Al$_{3}$Cu$_{2}$Ir$_{2}$Pt in Cmm2, iron atom occupying a platinum lattice site, site fraction 1/4 by MACE-MPA-0 (machine-learned potential) → substitution energy 0.65 eV
B$_{2}$C$_{14}$CsRb in Imm2 by DFT (PBEsol) → hole mass (harmonic mean over directions) 0.098 m_e, energy of mixing from CsBC7 and RbBC7 in the Amm2 structure 0.586 meV/atom
Mg$_{2}$O$_{4}$SnZn(110) surface in I4mm, slab thickness = 4.3 Å by DFT (PBEsol) → ionization energy 4.83 eV
CN$_{2}$Zr$_{3}$ in P-3m1 by RPBE → density of states within about 0.2 eV of the Fermi level 0.298 states/eV per atom